bare Co(0001), band of the symmetric Co-Cl stretch of Cl bonded to three Co (mixed with the motion of the slab's own bonds; one mode per cell) at the reacting site after the step MoOCl4 → MoOCl3* + Cl*, 0.8 nm² cell; r2SCAN+rVV10 (remark: not checked against measurements; the product may have lower forms); surface-normal component of the infrared intensity per cell: 2.7 km/mol
amorphous InGaZnO4 (cooled at 3 K/ps), O atom (bonded to 2 Ga and 1 Zn; 3.39 Å from the defect) at interstitial H (charge +1; as a hydroxyl; nearest metals Ga at 2.2 Å, Zn at 2.4 Å, Zn at 2.4 Å, Zn at 2.5 Å and In at 2.7 Å); r²SCAN (remark: such values missed their lab check; a learned potential made the glass); C_Q(¹⁷O): 5.08 MHz; quadrupolar asymmetry parameter η$_{Q}$: 0.26
the reaction Ru(tmm)(CO)3* → Ru(CH2C(CH)CH2)(CO)3* + H* on Al-terminated RuAl(100) precovered with 6.2 CH3 per nm², 1.61 nm² cell, tmm: trimethylenemethane; harmonic transition-state theory on RPBE//rev-vdW-DF2 (remark: the barrier may be too high, as the path starts above the reactants' lowest state; the barrier may be too low, as DFT didn't follow the whole path; may be too fast, as any rise to the separated fragments isn't counted); base-10 logarithm of the reaction probability per incident gas molecule at 300 °C, if not blocked by the layer: -30.7
fluorinated monoclinic HfO2(001), with 7.6 bridging F per nm², then modified (O replaced by 2 F: 5.7 per nm²), recoil ejection of HfF from the surface, kick along the outward normal to the group HfF as a whole, which has 2 Hf-O and 5 Hf-F bonds to the surface and whose Hf lies 1.61 Å below the highest atom, 1.06 nm² cell at 0 K, one trajectory after a recoil of 7.658 eV, the departing fragment being the kicked atoms with any ligands that hung on them, less any that have broken away; r2SCAN molecular dynamics (remark: may be off, as the trajectory didn't conserve energy well); sphere-integrated spin magnetization of the escaping fragment at 20.04 fs: 0.00 μ_B; sphere-integrated spin magnetization of the escaping fragment at 41.04 fs: 0.00 μ_B; sphere-integrated spin magnetization of the escaping fragment at 65.04 fs: 0.00 μ_B; sphere-integrated spin magnetization of the escaping fragment at 98.04 fs: 0.00 μ_B; sphere-integrated spin magnetization of the escaping fragment at 137.04 fs: 0.00 μ_B; sphere-integrated spin magnetization of the escaping fragment at 188.04 fs: 0.00 μ_B
Mg on Ru's site in amorphous Ru50Ti50, mean over sites; r²SCAN (remark: not checked against measurements; a learned potential made the glass); E$_{sub}$ (vs. bulk Mg and bulk Ru): 1.01 eV
zinc-blende AlAs (F-43m), Ge on Al's site, net spin 0 μB at charge +1 and 1 μB at charge 0; DD-r2SCAN (remark: such values missed their lab check); vertical luminescence energy for conduction-band electron capture, initial defect charge +1: 0.19 eV; vertical optical ionization energy, electron to the conduction band, initial charge state 0: 0.65 eV; vertical emission energy for radiative hole capture at charge state 0: 1.70 eV; vertical photoionization energy for hole emission from charge state +1: 2.16 eV
Cl/Ge(100)-(2×1) (two Cl per dimer, one on each atom), one impact of a neutral 25 eV Ar atom, θ = 0°, impact point 0.1 Å from the topmost atom, Cl, trajectory 0.10 Å from Cl sitting 2.0 Å above the top and 0.69 Å from top-level Ge, T = 0 K, depth measured downward from the host's top atom, negative above it; r2SCAN molecular dynamics (remark: one trajectory, not a mean); depth of the impinging particle after 70.6 fs of simulation time: -3.78 Å; depth of the impinging particle after 99.7 fs of simulation time: -4.31 Å; depth of the impinging particle after 129.7 fs of simulation time: -4.86 Å
regular Si-Si bond with added NH near the interface of SiO2 on relaxed Si0.25Ge0.75(001), at a depth of 0.7 Å in the Si$_{0.25}$Ge$_{0.75}$ from interface 2; HSE (remark: one site in one model; its rebonding leaves an atom further out short of a bond); M$_{tot}$ (spin) for charge state -2: 0.00 μ_B
H-covered diamond(110), reaction H* + H* → H2(g) (recombinative desorption) at two bonded surface atoms (C-H and C-H), 1.07 nm² cell; r2SCAN+rVV10 (remark: its electronic state is in doubt; the saddle may be that of another motion); TS distance between the two H atoms that become bonded: 1.98 Å; transition-state interatomic distance of the C–H bond broken in the reaction, smaller of two values: 1.10 Å; transition-state interatomic distance of the C–H bond broken in the reaction, larger of two values: 3.12 Å; lower limit of the transition-state imaginary frequency: 224 1/cm
CH$_{2}$OH adsorbed on the (211) face of iridium with an existing adlayer of 1.6 acac/nm², 1.82 nm² cell, acac: acetylacetonate; rev-vdW-DF2 (remark: this method missed its lab check on clean surfaces; the layer has a lower arrangement that the search missed; the search may have missed a lower arrangement of the layer); formation energy relative to CH$_{4}$(g), H$_{2}$O(g) and H$_{2}$(g): 0.28 eV
bare Ta(110) slab, surface Ta atom (bonded to H and 10 Ta; level with the adsorbate-free surface's top heavy atom; one of 2 alike) beside reacted SiHCl3 (split into ClSi (on Ta), H (on Ta) and 2 × Cl (on Ta)), adsorbed at a surface density of 0.81 × 10¹⁴ per cm²; RPBE ΔSCF on r2SCAN+rVV10 geometries (remark: its lab check passed, but had no case like this; other products may be lower); E$_{B}$(Ta 4f7/2) (E$_{F}$ = 0, calibrated to one experimental line): 21.86 eV; tantalum 4f7/2 core-electron binding energy shift (ΔCEBE) from the same level in the substrate: 0.30 eV
Rh (Fm-3m), randomly placed Nb atoms on Rh sites, 2.9 per 100 lattice sites, atoms at rest, averaged over directions; r2SCAN + Kubo-Greenwood on PBEsol geometries; ρ$_{0}$: 7.6 μΩ·cm; concentration-normalised residual resistivity of the defects: 2.6 μΩ cm per % of sites